## In5Ga3P4As4 [No. 8], +1.5% biaxial strain in the (010) plane
B3LYP results
calculated lowest direct bandgap: 1.039 eV

## VCoGe2 [No. 129], +0.5% biaxial strain in the (001) plane
PBEsol results
average volume per atom: 13 Å^3/atom

## InAlSb2 [No. 160], +2% biaxial strain in the (0001) plane
mBJ results
harmonic mean of the directional hole effective masses: 0.145 mₑ

## LaPS [No. 62], -1.5% uniaxial strain along [100]
PET-MAD-S 1.6 (machine-learned potential) results
average volume per atom: 23 Å^3/atom

## Zr2MoSb [No. 123]
optB88-vdW results
calculated band-gap energy: 0.0 eV

## Mn5In [No. 65], +2% uniaxial strain along [010]
PBEsol results
distance from Mn to its farthest first-shell neighbor: 2.720 angstrom
mean strain normal to the load axis: -0.663 %

## Sr2CoVO6 [No. 225]
HSE06 results
calculated lowest direct bandgap: 2.633 eV

## Sb3Te4 [No. 166]
LDA results
DOS near EF (about ±0.2 eV): 0.504 states/eV per atom

## Nb3TeI7 [No. 156]
r²SCANh results
calculated band-gap energy: 1.2 eV

## Ba4Pt2AuZn [No. 187], +1.6% biaxial strain in the (11-20) plane
r²SCAN+SOC results
DOS near EF (about ±0.2 eV): 0.704 states/eV per atom

## CdAuF5 [No. 2], -0.75% biaxial strain in the (001) plane
HSE06 results
conduction-band effective mass: 1.82 mₑ

## Pd2NiSi4 [No. 12]
PBEsol results
remark: doubtful: it relaxed to a cell whose proportions differ from the given one's by over 8%
average volume per atom: 15 Å^3/atom

## FeIr6Cu [No. 123], -3.6% uniaxial strain along [110]
HSE06 results
DOS near EF (about ±0.2 eV): 0.649 states/eV per atom
spin polarization near EF: -19.44 %
largest on-site spin moment: 3.605 μ_B

## FeMn2Ni [P2/m]
r2SCAN results
net magnetization: 2.1 μB/atom

## Hf2C [P-3m1], on the lattice of Ta2C
AM05 results
DOS near EF (about ±0.2 eV): 0.537 states/eV per atom
average Fermi velocity: 3.613 10⁵ m/s

## Au4Bi3Sb [No. 139]
PET-OMat-S (machine-learned potential) results
C44: 4.05 GPa
Poisson's ratio (Voigt–Reuss–Hill average): 0.405

## PtAuSn6 [No. 148]
PET-OMAD-S (machine-learned potential) results
average volume per atom: 25 Å^3/atom

## RuTi3Al4 [No. 123]
HSE06 results
K0: 141 GPa

## MnGe2O5 [P-1], on the lattice of HgGe2O5
SCAN results
net magnetization: 0.6 μB/atom

## Tl2AgSb [Amm2]
r2SCAN results
a-axis lattice constant: 4.770 angstrom
length of lattice vector b: 5.941 angstrom
c lattice constant: 8.245 angstrom
calculated density: 9.074 g/cm3
average nearest-neighbor distance: 2.892 angstrom
minimum first-shell coordination distance d_min of Sb: 2.755 angstrom

## Mg2CdGeO4 [Cm]
PBEsol+D3(BJ) results
calculated band-gap energy: 0.3 eV

## Ta2SnO6 [No. 12], -2.4% biaxial strain in the (001) plane
PBEsol results
conduction-band effective mass: 0.90 mₑ

## YbPt5 [No. 8], -1% biaxial strain in the (001) plane
PBEsol results
calculated band-gap energy: 0.0 eV

## Ni7Ge [P-6m2], +2.4% biaxial strain in the (0001) plane
HISS results
remark: doubtful: the cell isn't fully relaxed
net magnetization: 0.7 μB/atom